the reaction SiClN(C(CH3)(NCH3))(CH3)* → Me-amd* + SiCl* on Ru/Si-terminated CsCl-type RuSi(110), Me-amd: N,N'-dimethylacetamidinate | rev-vdW-DF2 | length of the breaking N-Si bond in the transition state: 2.70 Å | TS imaginary mode frequency with a frozen slab (absolute value): 65 cm-1 | Bader charge on the adsorbate in the transition state (net): -0.27 e | change in forward activation energy on including zero-point energy: -0.02 eV
alpha-Al2O3 (R-3c), C on Al's site next to Ge on Al's site, charge +2, C3 symmetry, local vibrational mode: the 2nd highest of 2, mostly of atoms other than the defect's C | DFT (r2SCAN) | proportion of the vibrational mode's kinetic energy carried by an O neighbour 1.30 Å away from the C of the defect (greatest share of 3 such neighbours): 0.33 | fraction of the mode's kinetic energy on an O atom 1.30 Å from the defect's C (2nd largest fraction among 3 such atoms): 0.33 | KE(O)/KE(mode) for O at 1.30 Å from defect C (3rd highest ratio of 3 such atoms): 0.33
S on the Al site at the Σ3 (112)[1$\bar{1}$0] symmetric tilt grain boundary of CsCl-type NiAl, 2.49 solute atoms/nm² | r²SCAN + Landauer transport (remark: this method missed its lab check on pure metals' clean boundaries; may not be converged) | ΔRA relative to the clean boundary: 0.37 fΩ m² | area-normalized resistance: 0.660 fΩ m² | R̄: 40.9 % | Landauer G/A: 0.6188 ×10¹⁵ S/m²
regular Al-O bond near the interface of Al2O3 on GaN(0001), 1.6 Å into the amorphous Al2O3 from interface 1, the Ga face, (0001), of GaN against Al2O3, total charge 0, reaction: Al-O + H2O → Al-OH + H-O | RPBE (remark: one path at one site in one model; the bonds that change differ from those named; not checked against measurements) | reaction energy: 0.60 eV
low quartz (SiO$_{2}$), Pt$_{i}$ center, ground-state configuration in each charge state | hybrid DFT (HSE06) (remark: the supercell may bias an open shell's anisotropy; not checked against measurements) | minimum principal component of the elastic dipole tensor, charge state +1, Fermi level at the valence band maximum (positive for expansion): 1.6 eV | intermediate principal value of the elastic dipole tensor (positive = expansive) for charge state +1, Fermi level at the VBM: 3.1 eV | P$_{1}$ in the +1 charge state for E$_{F}$ = E$_{v}$ (elastic dipole principal values ordered P$_{1}$ ≥ P$_{2}$ ≥ P$_{3}$, positive for dilatation of the crystal): 5.7 eV
process e⁻ + Zr(CF$_{3}$)Cl$_{3}$ → ZrCl$_{3}$⁻ + CF$_{3}$ (DEA, gas phase) | B2GP-PLYP-D3(BJ)//ωB97X-D3(BJ) (remark: not checked against measurements; a ground state's spin is unsure; spin-contaminated) | E$_{th}$ (thermochemical, 0 K): 1.48 eV
a free-standing (110) film of 6 cation layers cut from tetragonal (P42/nmc) ZrO2, indexed on a 3.6 × 3.6 × 5.2 Å cell, with 1 × (O replaced by NH) on each face per 26 Å² cell | r²SCAN+rVV10 (remark: not checked against measurements; it may have no barrier to the lower form; only metastable) | average bond distance in metal layer 1 counting inward from the surface (mean of top and bottom): 2.111 Å | average bond distance in metal layer 2 counting inward from the surface (mean of top and bottom): 2.157 Å | average bond distance in metal layer 3 counting inward from the surface (mean of top and bottom): 2.154 Å
gaseous CuS, name: copper monosulfide | binary-encounter-Bethe (BEB) theory on Hartree-Fock orbitals with an ωB97M-V threshold (remark: not checked against measurements; Hartree-Fock's electronic state may differ from DFT's) | maximum of the total ionization cross section σ$_{ion}$(E) for electron collisions: 7.14 Å² | energy of the electron-impact ionisation cross-section maximum: 72 eV
amorphous Ga-Zn-O with Ga:Zn = 5:1, O vacancy holding one H (charge 0; as H on metal; the missing O was bonded to 3 Ga; nearest metals Ga at 1.8 Å, Ga at 1.9 Å, Ga at 2.8 Å, Ga at 2.9 Å and Zn at 3.4 Å) | DFT (r2SCAN) (remark: not checked against measurements; a learned potential made the glass; the structure isn't a minimum in HSE06; this form is never the stable one in HSE06) | standard deviation σ of the entire In, Ga and H hyperfine pattern in ESR: 75.3 mT | standard deviation of the full EPR spectrum due to In, Ga and H hyperfine splittings excluding the largest-contributing nucleus: 14.9 mT | spin participation ratio (as a fraction of a cell of about 170 atoms): 0.043
TiI₃ on Si/Ti-terminated Ti₅Si₃(0001) | optB88-vdW//rev-vdW-DF2 (remark: the same calculation in rev-vdW-DF2 missed its lab check) | E$_{ads}$ (negative if bound): -4.84 eV | formation energy relative to Ti(s), HI(g) and H$_{2}$(g): -7.47 eV
InGaZnO$_{4}$ (amorphous), O atom (bonded to 2 Ga and 1 Zn; 1.69 Å from the defect) at interstitial H (charge -1; as a hydroxyl; nearest metals Zn at 2.4 Å, Zn at 2.4 Å, Zn at 2.5 Å, In at 2.7 Å and Ga at 2.8 Å) | LAK on r²SCAN geometries (remark: such values missed their lab check; a learned potential made the glass; metals trap two of the electrons, and in HSE06 such forms are almost never as stable as charge +1; includes a lasting rearrangement of the glass; the sign means little, as η is near 1) | ¹⁷O quadrupolar coupling constant C_Q: -3.57 MHz
Mo$_{3}$B$_{2}$ (No. 127) | PBEsol + Boltzmann transport (remark: the same calculation in r2SCAN missed its lab check) | a-axis phonon-limited resistivity at 373 K: 23.2 μΩ cm | ρ$_{ph}$ along the c axis at 373 K: 37.6 μΩ cm | phonon-limited electrical resistivity at 373 K, averaged over directions: 26.6 μΩ cm
gas-phase dissociative electron attachment e⁻ + InPhCl2 → InPhCl + Cl⁻ | PBE0-D3(BJ)//ωB97X-D3(BJ) (remark: not checked against measurements) | E$_{th}$ (thermochemical, 0 K): 0.37 eV
gas-phase ion-pair formation e⁻ + GeH3Ph → GeH2Ph⁺ + H⁻ + e⁻ | CCSD(T)//ωB97X-D3(BJ) (remark: not checked against measurements) | E$_{th}$ (thermochemical, 0 K): 9.65 eV
second transition state in the aqueous cleavage of the Si-N bond of Si(NH2)2F-NHSiH3 (a cluster model of silicon nitride) by NH2OH (by its O), 3 further explicit waters, etchant at 1 mol/L, associative path; at this point: H transfer | ωB97M-V/SMD//B3LYP-D4 | Wiberg bond order (WBO) of the silicon–nitrogen bond to the leaving group: 0.74 | intrinsic atomic orbital (IAO) charge on the Si center: 1.79 e | IAO charge on the leaving N: -1.18 e
a layer of atomic O on the Si-terminated NiSi2(111) surface, 5.9 O atoms/nm² | rev-vdW-DF2 (remark: this method missed its lab check on pure metals; the layer reconstructs the surface, and other reconstructions may be lower; metastable, as a structure with a displaced host atom lies lower) | mean adsorption energy per O atom (O taken from gaseous H2O minus H2, negative if exothermic): -0.43 eV
neutral aqueous hydrolysis of B(OH)$_{2}$–NHSiH$_{3}$ (a cluster mimicking SiBN) at the B–N bond, neat H₂O, associative path, 3 added explicit H₂O | PBE0-D3(BJ)/SMD//B3LYP-D4 (remark: this method missed its lab check) | Gibbs free energy of the reactant complex relative to the separated reactants at 25 °C: 11.2 kJ/mol | relative Gibbs energy of intermediate 1 (adduct, 25 °C, separated reactants = 0): 63.0 kJ/mol | relative Gibbs energy of TS2 (3 H transfers, 25 °C, separated reactants = 0): 72.0 kJ/mol | ΔG(separated reactants → adduct Int2) at 25 °C: 19.6 kJ/mol | relative Gibbs energy of TS3 (B-N scission, 25 °C, separated reactants = 0): 30.4 kJ/mol | ΔG of the product complex vs. separated reactants (25 °C): -7.4 kJ/mol
elementary step cyclo[C(CHCH$_{3}$)CHCHCHCH]* → cyclo[C(CHCH$_{2}$)CHCHCHCH]* + H* on the Al/Co-terminated CoAl(110) surface | r²SCAN+rVV10//rev-vdW-DF2 (remark: not checked against measurements; the slab's lower magnetic state isn't used) | surface reaction energy ΔE, each adsorbate in its own cell: -0.69 eV
gas-phase reaction AlMe2(iBu) → AlHMe2 + Me2C=CH2 | transition-state theory on CCSD(T)//PBE0-D3(BJ) (remark: not checked against measurements) | log10[k∞(200 °C)/s⁻¹]: -0.3 | log10[k∞(300 °C)/s⁻¹]: 2.0 | log10[k∞(400 °C)/s⁻¹]: 3.6
gas-phase reaction SiHMe(OEt)2 + HF → SiHMeF(OEt) + EtOH | ωB97M(2)//PBE0-D3(BJ) (remark: not checked against measurements; the barrier from the reactants' complex may be much higher) | enthalpy of activation at 298 K (one step, relative to separated reactants): 49.0 kJ/mol
ordered Hf$_{0.5}$Zr$_{0.5}$O$_{2}$ (No. 7), C$_{O}$–Al$_{Zr}$, chemically ordered alloy, most stable configuration at every charge state | hybrid DFT (HSE06) (remark: the pair may not be bound; not checked against measurements) | formation energy relative to the unstrained crystal at -1.5% hydrostatic volume strain, charge -3, Fermi energy at the valence band edge: 155 meV | formation energy relative to the unstrained crystal at +1.5% hydrostatic volume strain, charge -3, Fermi energy at the valence band edge: -147 meV | formation enthalpy change of the defect in charge state -3 with -2% equibiaxial strain in the (001) plane, Fermi energy at the valence-band edge: 83 meV | formation enthalpy change of the defect in charge state -3 with +2% equibiaxial strain in the (001) plane, Fermi energy at the valence-band edge: -176 meV | formation energy change ΔE$_{form}$ at the VBM for defect charge -3 (uniaxial stress ∥ [100], -1% strain): -48 meV | formation energy change ΔE$_{form}$ at the VBM for defect charge -3 (uniaxial stress ∥ [100], +1% strain): 34 meV
β-Ga2O3 (C2/m), Al on Ga's site, tetrahedral Ga site, neutral, 1e20 defects/cm³, axes b < c < a | r²SCAN + T-matrix and Boltzmann transport (remark: this method missed its lab check) | κ$_{L}$ along a at room temperature: 13.8 W/mK | κ$_{L}$ along b at room temperature: 22.0 W/mK | κ$_{ph}$ (⊥ ab, T = 300 K): 17.8 W/mK
O vacancy in amorphous In–Ga–Zn–O with a cation ratio In:Ga:Zn of 5:1:6, mean across sites, E$_{F}$ at CBM, reservoir ½O$_{2}$ | HISS (remark: a learned potential made the glass; not checked against measurements) | formation energy at charge +2: 3.80 eV
bixbyite In$_{2}$O$_{3}$ (No. 206), V$_{In}$–Si$_{In}$, at the global minimum of its migration energy profile | DFT (PBEsol) (remark: a rival form or path lies close; not checked against measurements) | relaxation volume for q = -2, E$_{F}$ at the VBM: -0.9 Å^3 | relaxation volume of the defect with charge -2, electron chemical potential at the CBM: -11.5 Å^3
Mg2Rh (I4/mmm) | r²SCAN + Boltzmann transport with electron-phonon scattering (remark: this method missed its lab check on Hall coefficients for a constant mean free path) | ordinary Hall coefficient R$_{0}$ at 295 K in a weak field parallel to a (negative for electron-like carriers): 0.584 ×10⁻¹⁰ m³/C | low-field ordinary R$_{H}$ (295 K, H ∥ c): 2.39 ×10⁻¹⁰ m³/C | directionally averaged low-field Hall coefficient R$_{0}$ at T = 295 K: 1.19 ×10⁻¹⁰ m³/C | μ$_{Hall}$ (295 K, e-ph scattering only, from direction-averaged quantities): 20 cm² V⁻¹ s⁻¹
NaCl-type LaBi, r2SCAN-relaxed structure | r²SCAN + Boltzmann transport with a constant relaxation time (remark: this method missed its lab check on Hall coefficients for a constant mean free path; without dispersion, so weakly bound layers or chains may lie too far apart; its Fermi surface is small, so slight doping could change this greatly; the mean Hall coefficient's sign depends on the scattering that is assumed) | ordinary R$_{H}$ (295 K, B → 0): -150 ×10⁻¹⁰ m³/C
Ga-doped m-ZrO$_{2}$ (P21/c), 6.25 cat% Ga, with 1.56% compensating O vacancies, in-plane cell vectors of the polar phase's (001) plane scaled by +3% biaxial strain, own orientation of lowest energy, one special quasi-random Zr$_{30}$Ga$_{2}$O$_{63}$ cell | DFT-LDA (remark: not checked against measurements) | average clamped static dielectric constant: 19.5 | clamped out-of-plane static permittivity, with the long and twofold axes both in the film plane: 21.4 | mean optical dielectric constant: 5.20 | lowest principal clamped static permittivity ε^S: 16.8 | middle principal static relative permittivity at fixed strain: 20.2 | maximum principal value of the clamped static dielectric tensor (constant strain): 21.6
cubic Y$_{2}$O$_{3}$ (No. 206), H$_{i}$–F$_{O}$, ground-state configuration in each charge state | hybrid DFT (HSE06) (remark: the pair may not be bound; not checked against measurements) | relaxation volume for q = +2, E$_{F}$ at the VBM: 5.0 Å^3 | relaxation volume of the defect with charge +2, electron chemical potential at the CBM: 14.3 Å^3 | biaxial strain coefficient of the defect formation energy ((001) plane, tensile positive), lowest value over all orientations, charge state +2, Fermi energy at the valence-band edge: -71 meV/% | upper bound over defect orientations of the formation energy change per unit tensile biaxial strain in the (001) plane, charge +2, Fermi level at VBM: -16 meV/% | rate of change of the formation energy with uniaxial-stress tensile strain along [110], q = +2, Fermi energy at the valence band edge, lowest value over orientations: -36 meV/% | strain coefficient of the formation energy (tension positive) for uniaxial loading along [110] with free lateral relaxation, most positive over orientations, charge +2, Fermi level at E$_{V}$: 7 meV/%
the reaction CO2* → CO* + O* on Mo(110) precovered with 5.3 C per nm², 1.12 nm² cell | harmonic transition-state theory on optB88-vdW//rev-vdW-DF2 (remark: the same calculation in rev-vdW-DF2 missed its lab check on clean surfaces' barriers; the surface itself rearranges; the layer has a lower arrangement that the search missed) | log10 k$_{fwd}$ (s⁻¹) at 200 °C: 8.2 | log10 k$_{fwd}$ (s⁻¹) at 300 °C: 9.2 | log10 k$_{fwd}$ (s⁻¹) at 400 °C: 9.8
gaseous butanethiol (BuSH), C atom (bonded to 2 H and 2 C; the higher in binding energy of 2 such), isolated molecular species | RPBE ΔSCF on r²SCAN+rVV10 geometries | C 1s CEBE (vs. vacuum, calibrated to one measured line): 290.64 eV | XPS chemical shift of C 1s vs. C bonded to 4 H in CH$_{4}$(g): -0.20 eV
a parallel bilayer of HfSe2 on ZrSe2 in AbC CaB stacking, sites lettered from the bottom, anions in capitals, strained to a common lattice | r²SCAN+rVV10 (remark: not checked against measurements) | relative stacking energy (AbC AbC taken as zero): 83.52 meV per unit cell | van der Waals gap (distance between facing atomic planes): 3.706 Å | dipole potential step (upper vacuum relative to lower vacuum): 36.8 mV
Si adatom on Ru/Si-terminated Pnma Ru2Si(010), unreconstructed surface | RPBE + transition-state theory with r²SCAN vibrations (remark: the same calculation in r2SCAN missed its lab check on pure metals' adatoms; this ideal face wouldn't be stable in equilibrium) | log10 of the defect diffusivity perpendicular to [100] in cm²/s at 300 °C: -13.9